According to optB86b-vdW, Sr2CN2H2 (space group P-3m1) has an effective mass of electrons of 0.84 mₑ.